Calculated properties

HfSTe [P2/m, no. 10] was studied in RPA@r²SCAN, where its enthalpy of formation equals -1.35 eV per atom.
Within rVV10, Ni2Se6V [C2/m, no. 12] (on the lattice of VNi2Te6) is found to have a mean density of states in a window of roughly ±0.2 eV centred on E_F of 0.596 states/eV per atom, a DOS spin polarization near E_F of 53.11 % and a largest atomic spin magnetic moment of 1.468 Bohr magnetons.
Within PBEsol, Ni3Fe2Co [Amm2] is found to have a magnetic moment of 1.42 μ_B/atom.
Lu2O2Cl5 [Cmmm] was studied in r2SCAN, where its mean density of states in a window of roughly ±0.2 eV centred on E_F equals 1.592 states/eV per atom.
Within PET-OMat-S (machine-learned potential), Cu7Sn3 [C2/m, no. 12] (+3% uniaxial strain along [001]) is found to have a strain energy E_s of 1.103 meV per atom and a uniaxial stress (tension positive) of 0.659 GPa.
Within HSE06, Cu3Mo13 [Amm2, no. 38] (+2.25% shear strain between [100] and [001]) is found to have a computed band gap of 0.00 eV.
Al3AsGaSb3 [P3m1, no. 156] (+2% biaxial strain in the (10-10) plane) was studied in LDA (remark: doubtful: the k-mesh, or the interpolation on it, may be too coarse), where its mean density of states in a window of roughly ±0.2 eV centred on E_F equals 0.033 states/eV per atom.
Within r2SCAN, Cs2NpCl6 [Fm-3m] is found to have a computed band gap of 1.82 eV.
Within r2SCAN, Ba2Au6Tl5Pb [Pm] is found to have a volume per atom of 26.6 Å3/atom.
Within SevenNet-0 (machine-learned potential), InGaAlSb3 [Cm] (+3% uniaxial strain along [001], other dimensions held) is found to have a minimum optical phonon frequency ω_min at the Γ point (imaginary modes negative) of 49.23 cm⁻¹.
Ti2GaN [P63/mmc] was studied in HISS+SOC, where its mean density of states in a window of roughly ±0.2 eV centred on E_F equals 0.313 states/eV per atom.
Cr2TiW2N5 [P3m1] (+2% biaxial strain in the (0001) plane) was studied in OFR2, where its magnetic moment equals 0.23 μ_B/atom.